DFT results

At the r2SCAN on HSE06 geometries level, the N–Si complex (Nᵢ–Si_Al) in wurtzite AlN (charge -1, spin 1/2, about C1 symmetry, nucleus: N with 1 Si at 1.82 Å and 3 Al at 1.89 to 1.90 Å, 1.82 Å from the atom with the most spin, mean of 2 alike) (remark: this charge is never the stable one; in a test radical the isotropic part was over 25% off the all-electron value) shows an isotropic hyperfine parameter A_iso of ¹⁴N of 48.0 MHz and a ¹⁴N anisotropic hyperfine constant b (A∥ = a + 2b) of 3.17 MHz.
According to r2SCAN on HSE06 geometries, the H–H complex (Hᵢ–Hᵢ) in c-BN (charge +1, spin 1/2, about C3v symmetry, nucleus: N with 4 B at 1.51 to 1.58 Å, 2.01 Å from the atom with the most spin, mean of 3 alike) (remark: this charge is never the stable one; in a test radical the isotropic part was over 25% off the all-electron value) has an isotropic hyperfine parameter A_iso of ¹⁴N of 7.28 MHz and a ¹⁴N anisotropic hyperfine constant b (A∥ = a + 2b) of 2.73 MHz.
At the DD-PBE0 on HSE06 geometries level, the Fe–Cd complex (Fe_Ga–Cd_Ga) in wurtzite GaN (charge 0, spin 2, about C1 symmetry, nucleus: N with 3 Ga at 1.95 to 1.97 Å and 1 Fe at 1.96 Å, 1.96 Å from the atom with the most spin) shows an isotropic hyperfine parameter A_iso of ¹⁴N of 6.93 MHz, a ¹⁴N anisotropic hyperfine constant b (A∥ = a + 2b) of 1.44 MHz, an e²Qq/h (¹⁴N) of -0.69 MHz and a ∫(ρ↑ − ρ↓) dV over the atom's Voronoi cell of 0.173 electrons.
At the DD-PBE0 on HSE06 geometries level, Re on Si's site in beta-Si3N4 (P63/m) (charge +2, spin 1/2, about Cs symmetry, nucleus: N with 2 Si at 1.79 Å and 1 Re at 1.87 Å, 1.87 Å from the atom with the most spin) shows an isotropic hyperfine parameter A_iso of ¹⁴N of 4.76 MHz, a ¹⁴N anisotropic hyperfine constant b (A∥ = a + 2b) of 9.23 MHz, an e²Qq/h (¹⁴N) of -1.57 MHz and a ∫(ρ↑ − ρ↓) dV over the atom's Voronoi cell of 0.165 electrons.
According to HSE06, N on C's site next to S on C's site in C (Fd-3m) (charge +2, spin 1/2, about C3v symmetry, nucleus: N with 3 C at 1.49 Å and 1 S at 1.98 Å, part of the defect and with the most spin) has an isotropic hyperfine parameter A_iso of ¹⁴N of 98.9 MHz, a ¹⁴N anisotropic hyperfine constant b (A∥ = a + 2b) of 28.7 MHz, an e²Qq/h (¹⁴N) of -2.42 MHz, an asymmetry parameter η of 0.00, a ∫(ρ↑ − ρ↓) dV over the atom's Voronoi cell of 0.454 electrons and an atomic s spin population ρ_s (PAW sphere) of 0.037 electrons.